According to r2SCAN, hexagonal Ca2LaAu6 (P6/mmm, no. 191) has a plasma frequency ω_p of 4.40 eV, a Fermi-surface rms average of v_F of 5.86 ×10⁵ m/s, a ρ_0λ product of 16.4 ×10⁻¹⁶ Ω m², a lowest plasma frequency ω_p of 3.93 eV, a max. plasma freq. of 4.61 eV and a product of resistivity and electron mean free path along the most favourable axis of 14.9 ×10⁻¹⁶ Ω m².
According to r2SCAN, tetragonal ScAlGe2 (I4/mmm, no. 139) has a plasma frequency ω_p of 4.38 eV, a Fermi-surface rms average of v_F of 6.53 ×10⁵ m/s, a ρ_0λ product of 19.2 ×10⁻¹⁶ Ω m², a lowest plasma frequency ω_p of 3.83 eV, a max. plasma freq. of 4.63 eV and a product of resistivity and electron mean free path along the most favourable axis of 18.5 ×10⁻¹⁶ Ω m².
At the r2SCAN level, orthorhombic Sc2TiNiCu2Al3 (Amm2, no. 38) shows a plasma frequency ω_p of 2.80 eV, a Fermi-surface rms average of v_F of 3.11 ×10⁵ m/s, a ρ_0λ product of 20.5 ×10⁻¹⁶ Ω m², a lowest plasma frequency ω_p of 1.26 eV, a max. plasma freq. of 4.36 eV and a product of resistivity and electron mean free path along the most favourable axis of 9.11 ×10⁻¹⁶ Ω m².
According to r2SCAN, Zr2NbRu3 (Cmmm) has a plasma frequency ω_p of 4.63 eV, a Fermi-surface rms average of v_F of 4.80 ×10⁵ m/s, a ρ_0λ product of 12.4 ×10⁻¹⁶ Ω m², a lowest plasma frequency ω_p of 3.76 eV, a max. plasma freq. of 5.05 eV and a product of resistivity and electron mean free path along the most favourable axis of 10.7 ×10⁻¹⁶ Ω m².
According to r2SCAN, tetragonal ThPt2 (I4/mmm, no. 139) has a plasma frequency ω_p of 5.13 eV, a Fermi-surface rms average of v_F of 8.44 ×10⁵ m/s, a ρ_0λ product of 16.0 ×10⁻¹⁶ Ω m², a lowest plasma frequency ω_p of 4.14 eV, a max. plasma freq. of 5.56 eV and a product of resistivity and electron mean free path along the most favourable axis of 13.8 ×10⁻¹⁶ Ω m².
According to r2SCAN, tetragonal TiNbPt6 (P4/mmm, no. 123) has a plasma frequency ω_p of 2.94 eV, a Fermi-surface rms average of v_F of 2.58 ×10⁵ m/s, a ρ_0λ product of 16.6 ×10⁻¹⁶ Ω m², a lowest plasma frequency ω_p of 2.87 eV, a max. plasma freq. of 2.98 eV and a product of resistivity and electron mean free path along the most favourable axis of 16.6 ×10⁻¹⁶ Ω m².
At the r2SCAN level, tetragonal Zr2Pd2In (P4/mbm, no. 127) shows a plasma frequency ω_p of 3.50 eV, a Fermi-surface rms average of v_F of 4.14 ×10⁵ m/s, a ρ_0λ product of 17.4 ×10⁻¹⁶ Ω m², a lowest plasma frequency ω_p of 2.43 eV, a max. plasma freq. of 4.99 eV and a product of resistivity and electron mean free path along the most favourable axis of 9.00 ×10⁻¹⁶ Ω m².
At the r2SCAN level, tetragonal W2Rh9Ga (P4/mmm, no. 123) shows a plasma frequency ω_p of 4.50 eV, a Fermi-surface rms average of v_F of 4.51 ×10⁵ m/s, a ρ_0λ product of 11.5 ×10⁻¹⁶ Ω m², a lowest plasma frequency ω_p of 3.74 eV, a max. plasma freq. of 4.83 eV and a product of resistivity and electron mean free path along the most favourable axis of 10.0 ×10⁻¹⁶ Ω m².
According to r2SCAN, monoclinic Ca8InSn2 (C2/m, no. 12) has a plasma frequency ω_p of 1.98 eV, a Fermi-surface rms average of v_F of 3.35 ×10⁵ m/s, a ρ_0λ product of 45.1 ×10⁻¹⁶ Ω m², a lowest plasma frequency ω_p of 1.51 eV, a max. plasma freq. of 2.49 eV and a product of resistivity and electron mean free path along the most favourable axis of 31.9 ×10⁻¹⁶ Ω m².
According to r2SCAN, tetragonal Ta5VRh2 (P-4m2, no. 115) has a plasma frequency ω_p of 3.60 eV, a Fermi-surface rms average of v_F of 4.42 ×10⁵ m/s, a ρ_0λ product of 17.3 ×10⁻¹⁶ Ω m², a lowest plasma frequency ω_p of 3.56 eV, a max. plasma freq. of 3.62 eV and a product of resistivity and electron mean free path along the most favourable axis of 17.1 ×10⁻¹⁶ Ω m².
According to r2SCAN, trigonal Rb3Na2CuF9 (P-3m1, no. 164) has a plasma frequency ω_p of 0.68 eV, a Fermi-surface rms average of v_F of 0.56 ×10⁵ m/s, a ρ_0λ product of 77.4 ×10⁻¹⁶ Ω m², a lowest plasma frequency ω_p of 0.08 eV, a max. plasma freq. of 0.83 eV and a product of resistivity and electron mean free path along the most favourable axis of 52.7 ×10⁻¹⁶ Ω m².
At the r2SCAN level, monoclinic La4FeAu (C2/c, no. 15) shows a plasma frequency ω_p of 1.80 eV, a Fermi-surface rms average of v_F of 2.04 ×10⁵ m/s, a ρ_0λ product of 33.1 ×10⁻¹⁶ Ω m², a lowest plasma frequency ω_p of 1.65 eV, a max. plasma freq. of 1.91 eV and a product of resistivity and electron mean free path along the most favourable axis of 29.5 ×10⁻¹⁶ Ω m².
At the r2SCAN level, tetragonal YInSn2 (P4/mmm, no. 123) shows a plasma frequency ω_p of 6.86 eV, a Fermi-surface rms average of v_F of 10.5 ×10⁵ m/s, a ρ_0λ product of 11.7 ×10⁻¹⁶ Ω m², a lowest plasma frequency ω_p of 6.84 eV, a max. plasma freq. of 6.89 eV and a product of resistivity and electron mean free path along the most favourable axis of 11.7 ×10⁻¹⁶ Ω m².
According to r2SCAN, Ni2In-type MnFeGe has a plasma frequency ω_p of 5.19 eV, a Fermi-surface rms average of v_F of 5.35 ×10⁵ m/s, a ρ_0λ product of 11.2 ×10⁻¹⁶ Ω m², a lowest plasma frequency ω_p of 4.98 eV, a max. plasma freq. of 5.30 eV and a product of resistivity and electron mean free path along the most favourable axis of 10.6 ×10⁻¹⁶ Ω m².
According to r²SCAN+U, orthorhombic AgNiPtO4 (Imma, no. 74) has a plasma frequency ω_p of 1.01 eV, a Fermi-surface rms average of v_F of 1.37 ×10⁵ m/s, a ρ_0λ product of 74.3 ×10⁻¹⁶ Ω m², a lowest plasma frequency ω_p of 0.65 eV, a max. plasma freq. of 1.34 eV and a product of resistivity and electron mean free path along the most favourable axis of 48.2 ×10⁻¹⁶ Ω m².
At the r2SCAN level, tetragonal Ta5Mo4Fe (P4/mmm, no. 123) shows a plasma frequency ω_p of 5.35 eV, a Fermi-surface rms average of v_F of 5.83 ×10⁵ m/s, a ρ_0λ product of 10.8 ×10⁻¹⁶ Ω m², a lowest plasma frequency ω_p of 3.50 eV, a max. plasma freq. of 6.07 eV and a product of resistivity and electron mean free path along the most favourable axis of 8.42 ×10⁻¹⁶ Ω m².